DFT results

Calculations on SrZnAl<sub>2</sub>S<sub>5</sub> (C222) with r2SCAN meta-GGA yield a calculated band gap of 2.19 eV.
With r2SCAN meta-GGA, we obtain for Ti<sub>2</sub>V<sub>3</sub>H (I-4m2) a calculated band gap of 0.00 eV.
With r2SCAN meta-GGA, we obtain for Ag4RuO5 (P-1) a calculated band gap of 0.22 eV.
With r2SCAN meta-GGA, we obtain for Cs<sub>2</sub>Pt (P-3m1) a calculated band gap of 1.43 eV.
Calculations on BaCo<sub>2</sub>NbN<sub>3</sub> (Pm) with r2SCAN meta-GGA yield a calculated band gap of 0.00 eV.
Calculations on Li2B2Se5 (C2/c) with HSE06 hybrid DFT yield a calculated band gap of 2.51 eV.
With r2SCAN meta-GGA, we obtain for FeSi<sub>3</sub> (C2/c) a calculated band gap of 0.00 eV.
Calculations on In<sub>10</sub>C<sub>21</sub> (P-3) (nonmagnetic calculation) with r²SCAN+rVV10 yield a calculated band gap of 0.00 eV.
Calculations on B<sub>34</sub>O<sub>9</sub>S<sub>28</sub> (R3) with HSE06 hybrid DFT yield a calculated band gap of 3.31 eV.
Calculations on ZrSnGe<sub>2</sub> (P6<sub>3</sub>/mmc) with r2SCAN meta-GGA yield a calculated band gap of 0.00 eV.
With HSE06 hybrid DFT, we obtain for Cs<sub>2</sub>MgGe<sub>4</sub> (Cmcm) a calculated band gap of 1.70 eV.
With HSE06 hybrid DFT, we obtain for BiMo<sub>2</sub>O<sub>7</sub>(O<sub>3</sub>) (P2<sub>1</sub>/m) a calculated band gap of 3.20 eV.